| Compound | Space group | System | Theory | Remark | Result |
|---|---|---|---|---|---|
| GaN | F4̄3m, No. 216 | slip by 1/6[112̄] on the (111) plane, twinning-type slip in the glide set, adjacent to an intrinsic stacking fault | HSE06 on r2SCAN geometries | not checked against measurements | unstable stacking fault energy γ_usf relative to the perfect crystal, relaxed only along the fault normal 1822 mJ/m²; total fault energy after complete slip with respect to the perfect lattice (normal relaxation only) -72.0 mJ/m² |
| ZnTe | F4̄3m, No. 216 | slip by 1/2[11̄0] on the (111) plane, on the shuffle plane, slip plane stretched equibiaxially by 2% | HSE06 on r2SCAN geometries | not checked against measurements | unstable stacking energy, atoms relaxed laterally as well as along the fault normal 692 mJ/m² |
| CdTe | F4̄3m, No. 216 | slip by 1/2[11̄0] on the (111) plane, shuffle-set slip | DFT (r2SCAN) | not checked against measurements | unstable stacking energy, atoms relaxed laterally as well as along the fault normal 407 mJ/m²; normalized displacement at the GSFE curve maximum, with sideways relaxation also allowed 0.5 |
| InAs | F4̄3m, No. 216 | slip by 1/6[112̄] on the (111) plane, twinning-type slip in the glide set, adjacent to an intrinsic stacking fault | HSE06 on r2SCAN geometries | not checked against measurements; the cell has little or no gap | unstable stacking fault energy γ_usf relative to the perfect crystal, relaxed only along the fault normal 1067 mJ/m²; total fault energy after complete slip with respect to the perfect lattice (normal relaxation only) 29.7 mJ/m² |
| CoSi2 | Fm-3m | slip by 1/2[1-10] on (111), between atomic planes 1.57 Å apart, under 2% tensile biaxial strain in the plane | RPBE on r2SCAN geometries | not checked against measurements | unstable stacking fault energy γ_usf with relaxation only normal to the slip plane 1394 mJ/m² |
| BP | F-43m | slip by 1/6[11-2] on (111), in the glide set | PBEsol on r2SCAN geometries | not checked against measurements | unstable stacking fault energy γ_usf with relaxation only normal to the slip plane 2762 mJ/m²; γ-surface energy at the full slip vector, atoms relaxed only perpendicular to the slip plane 40.7 mJ/m² |
| ZnO | P63mc | slip by 1/3[-12-10] on (10-10), between atomic planes 0.93 Å apart, between its closer planes | HSE06 on r2SCAN geometries | not checked against measurements | unstable stacking fault energy γ_usf with relaxation only normal to the slip plane 1620 mJ/m² |
| Cu₃Au | Pm3̄m, No. 221 | slip by 1/6[112̄] on the (111) plane, interlayer gap 2.22 Å at the cut, pre-stretched by 3% along the slip-plane normal, stress held constant and its work counted | LDA on r2SCAN geometries | not checked against measurements | unstable stacking fault energy γ_usf with relaxation only normal to the slip plane 177 mJ/m²; γ-surface energy at the full slip vector, atoms relaxed only perpendicular to the slip plane 160 mJ/m² |